DFT results

Compound & System & Method & Remark & NQCC C_Q for ²H [MHz] & Quadrupole asymmetry parameter η \\
\hline
amorphous In-Ga oxide (In:Ga = 1:5) & H atom (of a hydroxyl; nearest O at 0.981 and 1.86 Å; its O has Ga at 2.00 Å (which has 5 O), In at 2.23 Å (6 O), Ga at 2.26 Å (6 O)) at interstitial H (charge +1; as a hydroxyl; nearest metals Ga at 2.4 Å, Ga at 2.6 Å, Ga at 2.7 Å, In at 2.8 Å and In at 2.9 Å) & LAK on r2SCAN geometries & such values missed their lab check, which had only other elements; a learned potential made the glass & 0.240 & 0.04 \\